With DFT-r2SCAN, we obtain for the (0001) surface of LaZr2CN2 (P-3m1) a surface energy of 1.60 J/m².
With r2SCAN+rVV10, we obtain for the (01-13) surface of Pt3CuAg2 (P-3m1) a surface energy of 1.86 J/m².
Calculations on the (110) surface of MgAl2SnN4 (I-4) with DFT-r2SCAN (remark: may be polar) yield a surface energy of 2.30 J/m².
Calculations on the (011) surface of Mn5Sc3Ti4O16 (P2/m) with DFT-r2SCAN yield a surface energy of 1.24 J/m².